DFT results

orthorhombic Li4Ba2AsP3 (#38)
functional: HSE06
me*: 0.38 m_0

orthorhombic Ag2HgSnSe2Te2 (#42)
functional: r2SCAN+rVV10
remark: doubtful: the average over energy may be far from the value at the Fermi level itself, and can even change the other way
near-Fermi-level density of states (DOS, window half-width ≈ 0.4 eV): 0.124 states/eV per atom

tetragonal Fe3PtPdNi3 (#99), substitutional cobalt impurity at the palladium site (Co(Pd)), substitution level 1/4
functional: HSE06
near-Fermi-level density of states (DOS, window half-width ≈ 0.4 eV): 0.360 states/eV per atom
near-EF spin polarization: -52.02 %
cell spin magnetic moment: 51.74 μ_B
maximum spin magnetic moment on a single atom: 3.442 μ_B

MgPdAu6 (I4/mmm), (100) surface, 4.0 Å film
functional: PET-OMAD-S (machine-learned potential)
surface energy σ: 1.31 J/m²

(11-20)-oriented rhombohedral Mg4Au3Cu surface (#166), slab thickness = 9.1 Å
functional: HSE06
vacuum work function: 4.03 eV

Nb2MoS5Se (Cm)
functional: r2SCAN+D3(BJ)
mean nearest-neighbour (NN) distance of niobium for a coordination number of 6: 2.482 angstrom

(11-20)-oriented trigonal RbKAg2Te2 surface (#164), slab thickness = 11.8 Å
functional: SG4
remark: doubtful: it includes the strain energy of another functional's geometry
surface energy σ: 0.32 J/m²

chalcopyrite AgAlSe2, substitutional antimony impurity at the selenium site (Sb(Se)), substitution level 1/16
functional: PBEsol
cell spin magnetic moment: 1 μ_B
maximum spin magnetic moment on a single atom: 0.224 μ_B

(110)-oriented cubic LaYAg2 surface (#225), slab thickness = 10.4 Å
functional: PBEsol
vacuum work function: 3.04 eV

(110)-oriented orthorhombic Sr2Si surface (#62), slab thickness = 8.6 Å
functional: PBEsol+D3(BJ)
ionization potential: 1.41 eV

trigonal RbTlLiMnH6 (#156)
functional: PBEsol
magnetic moment per atom: 0.20 μB/atom

HfNi6Si6 (P6/mmm)
functional: SevenNet-0 (machine-learned potential)
second-order elastic constant C44: 54.09 GPa
isotropic Poisson ratio (VRH): 0.352
longitudinal sound speed in the polycrystalline material: 5.950 km s⁻¹
transverse sound velocity vt of the polycrystalline aggregate: 2.841 km s⁻¹
θD^el: 413.2 K